Computed values

CaTiIrGa in F$\bar{4}$3m
functional: r2SCAN+SOC
remark: doubtful
conduction-band effective mass: 0.94 m_e

YSiTe$_{3}$ in P$\bar{3}$1m
functional: v2-sregTM
conduction-band effective mass: 0.46 m_e

NaIn2I3 in Immm
functional: PBEsol
conduction-band effective mass: 0.34 m_e

CdMg$_{5}$O$_{6}$ in Cm
functional: r²SCAN
conduction-band effective mass: 0.36 m_e

Rb$_{2}$CaCl$_{2}$I$_{2}$ in I4/mmm
functional: r2SCAN+SOC
conduction-band effective mass: 0.36 m_e

WMoS3Se in Pmn21, sheet, 3 layers
functional: r2SCAN+D3(BJ)
conduction-band effective mass: 0.40 m_e

Rb$_{3}$NbS$_{2}$Te$_{2}$ in Fmm2
functional: PBEsol
conduction-band effective mass: 1.00 m_e

HfTiSnS6 in Cm, no. 8, atomically thin sheet, 3 ML
functional: r²SCAN
conduction-band effective mass: 0.56 m_e

SrSb$_{2}$O$_{6}$ in C2/m
functional: r²SCAN
conduction-band effective mass: 0.42 m_e

HfZrS$_{2}$Se$_{2}$ in Cm, ultrathin sheet, 3 ML
functional: r2SCAN+D3(BJ)
remark: doubtful
conduction-band effective mass: 0.50 m_e

Rb$_{2}$AsOF$_{5}$ in I4mm
functional: OFR2
conduction-band effective mass: 0.83 m_e

Ga$_{4}$SiGeSe$_{2}$ in I$\bar{4}$
functional: HSE06
conduction-band effective mass: 0.08 m_e

InGeTe3 in P-31m
functional: r²SCAN
conduction-band effective mass: 0.39 m_e

KPtO6I in P312
functional: r2SCAN+D3(BJ)-ATM
remark: doubtful
conduction-band effective mass: 2.62 m_e

In$_{2}$HfCl$_{2}$Br$_{4}$ in C2/m
functional: optB88-vdW
remark: doubtful
conduction-band effective mass: 1.55 m_e

CuAg3Cd2Ge2S4Se4 in C2
functional: r²SCAN
conduction-band effective mass: 0.09 m_e

Mg2SiGeP2As2 in C2
functional: HSE06
remark: doubtful: two programs disagree under PBEsol
conduction-band effective mass: 0.36 m_e

ZnSnO$_{3}$ in R$\bar{3}$c
functional: PBEsol
conduction-band effective mass: 0.15 m_e

MgZnSiO4 in P2/m
functional: vdW-DF
conduction-band effective mass: 0.36 m_e

MgCd2ZnTe4 in Cm
functional: HSE06
conduction-band effective mass: 0.13 m_e

RbAu$_{2}$AsS$_{4}$ in I222
functional: vdW-DF-C09
conduction-band effective mass: 0.58 m_e

AsSeCl in P3m1, sheet, 1 layer
functional: mTASK
conduction-band effective mass: 0.25 m_e

Sb7PS12 in Pm
functional: r2SCAN+D3(BJ)
conduction-band effective mass: 0.59 m_e

Sb6S4Se2Te3 in Cm, sheet, 1 layer
functional: HLE17
conduction-band effective mass: 0.18 m_e